## NH2/α-Al2O3(0001) adsorption system, bare surface, intact molecule, surface coverage 0.73 nm^-2
r²SCAN+rVV10 results
shortest N_ads–Al_surf bond distance: 1.90 Å
largest change in d(N–H) from the free to the adsorbed molecule: -0.010 Å

## NH3 adsorbed on bare NiAl(110), coverage 1.08 per nm², intact
vdW-DF2 results
shortest N_ads–Al_surf bond distance: 2.14 Å

## nitrogen adatom on the aluminum-terminated Al3Ta(110) surface
rev-vdW-DF2 results
smallest bond length between N of the adsorbate and Al of the surface: 1.83 Å
smallest bond length between N of the adsorbate and Ta of the surface: 2.06 Å

## HMe-amd adsorbed on Al-terminated θ-CuAl2(001), HMe-amd: N,N'-dimethylacetamidine
rev-vdW-DF2 results
smallest bond length between N of the adsorbate and Al of the surface: 1.97 Å
smallest bond length between C of the adsorbate and Al of the surface: 2.06 Å
d_max(C-N) within the adsorbate: 1.55 Å
d_C–C of the adsorbed species: 1.53 Å

## Me-amd adsorbed on Al-terminated RuAl(100), Me-amd: N,N'-dimethylacetamidinate
rev-vdW-DF2 results
smallest bond length between N of the adsorbate and Al of the surface: 1.97 Å
d_max(C-N) within the adsorbate: 1.46 Å
d_C–C of the adsorbed species: 1.51 Å

## Ti(N(CH3)2)3Cp adsorbed on Al-terminated Al3Ti(110)
rev-vdW-DF2 results
smallest bond length between N of the adsorbate and Al of the surface: 2.10 Å
d_max(Ti-N) within the adsorbate: 2.22 Å
d_max(C-N) within the adsorbate: 1.49 Å
d_max(Ti-C) within the adsorbate: 2.41 Å
longest carbon-carbon bond length in the adsorbate: 1.42 Å

## pyridine adsorbed on bare AlN(10-10), coverage 1.08 per nm², intact
r²SCAN+rVV10 results
shortest N_ads–Al_surf bond distance: 2.02 Å
largest change in d(C–N) from the free to the adsorbed molecule: 0.014 Å

## NH2 adsorbed on Al-terminated γ-TiAl(110)
rev-vdW-DF2 results
smallest bond length between N of the adsorbate and Al of the surface: 1.98 Å
N–H bond length in the adsorbate: 1.03 Å

## adsorbed N atom on the bare (111) surface of aluminum, adsorbate surface density 0.91 × 10¹⁸ m⁻²
rev-vdW-DF2 results
shortest N_ads–Al_surf bond distance: 1.84 Å